Calculations on MgC2 in P42/mnm with PET-OMat-S (machine-learned potential) yield a cell volume per atom of 12.9 Å^3/atom.